Calculated properties

crystal	case	functional	remark	ZPE-uncorrected reaction energy (electronic energies only) [eV]	Gibbs free energy of reaction at 200 °C and 1 bar partial pressure of each gas [eV]	Gibbs free energy of reaction at 300 °C and 1 bar partial pressure of each gas [eV]	Gibbs free energy of reaction at 400 °C and 1 bar partial pressure of each gas [eV]
reaction Ir(Me-amd)(CO)2(g) + 1/2 H2O2(g) → Ir(s) + CH3NC(CH3)NCH2(g) + 2 CO(g) + H2O(g)	Me-amd: N,N'-dimethylacetamidinate	optB88-vdW//rev-vdW-DF2	this method missed its lab check, putting depositions too far uphill	0.85	-1.03	-1.38	-1.72
the reaction NbF5(g) + 13/2 Si2H6(g) → NbSi2(s) + 5/4 SiF4(g) + 39/4 SiH4(g)	-	optB88-vdW//rev-vdW-DF2	this method missed its lab check, putting depositions too far uphill	-4.08	-5.45	-5.71	-5.94
reaction Mo(PF3)6(g) + 12 (CH3)3CNH2(g) → Mo(s) + 12 CH3C(CH2)CH3(g) + 6 N2(g) + 6 PH3(g) + 18 HF(g)	-	RPBE//rev-vdW-DF2	this method missed its lab check, putting depositions too far uphill	21.79	-3.32	-7.78	-12.26
reaction Rh(acac)(cod)(g) + 25/2 H2(g) → Rh(s) + 2 CO(g) + 11 CH4(g)	acac: acetylacetonate, cod: 1,5-cyclooctadiene	RPBE//rev-vdW-DF2	this method missed its lab check, putting depositions too far uphill	-10.23	-9.70	-9.90	-10.05
the reaction Ru(CH2CHCH2)2(cod)(g) + 3/2 (CH3)3CNH2(g) → Ru(s) + 37/6 CH3CHCH2(g) + 3/2 HCN(g)	cod: 1,5-cyclooctadiene	r2SCAN+rVV10//rev-vdW-DF2	this method missed its lab check, putting depositions too far uphill	4.28	-1.18	-2.21	-3.23
reaction [Al(N(CH3)2)3]2(g) + Cu(P(CH3)3)Cp(g) → CuAl(s) + AlCp(g) + P(CH3)3(g) + 6 CH3NCH2(g) + 3 H2(g)	-	optB88-vdW//rev-vdW-DF2	this method missed its lab check, putting depositions too far uphill	10.85	3.03	1.66	0.28
the reaction 4 Rh(s) + Si2H6(g) → 2 Rh2Si(s) + 3 H2(g)	-	RPBE//rev-vdW-DF2	not checked against measurements	-4.35	-5.38	-5.56	-5.76
the reaction Pt(CH3)2(cod)(g) + SiH3CH3(g) → PtSi(s) + 11/2 C2H2(g) + 13/2 H2(g)	cod: 1,5-cyclooctadiene	rev-vdW-DF2	this method missed its lab check, putting depositions too far uphill	13.11	4.76	3.33	1.89
reaction Ru(chd)(CO)3(g) + 3 [Al(N(CH3)2)3]2(g) → RuAl6(s) + chd(g) + 9 HN(CH3)2(g) + 9 CH3NCH2(g) + 3 CO(g)	chd: 1,3-cyclohexadiene	RPBE//rev-vdW-DF2	this method missed its lab check, putting depositions too far uphill	13.62	-2.03	-5.03	-8.00
reaction 3 IrSi(s) + SiH3Cl(g) → 3/4 Ir4Si5(s) + 1/4 SiCl4(g) + 3/2 H2(g)	-	RPBE//rev-vdW-DF2	not checked against measurements	-0.40	-0.66	-0.70	-0.75
reaction 3 MoH2Cp2(g) + SiH3CH3(g) → Mo3Si(s) + 31/5 CpH(g) + 12/5 H2(g)	-	rev-vdW-DF2	this method missed its lab check, putting depositions too far uphill	0.14	-3.19	-3.88	-4.56
the reaction Ni(iPr-amd)2(g) + 2 SiH4(g) → NiSi2(s) + 2 CH3CH(CH3)NC(CH3)NC(CH3)CH3(g) + 5 H2(g)	iPr-amd: N,N'-diisopropylacetamidinate	r2SCAN+rVV10//rev-vdW-DF2	this method missed its lab check, putting depositions too far uphill	-0.38	-3.44	-3.98	-4.54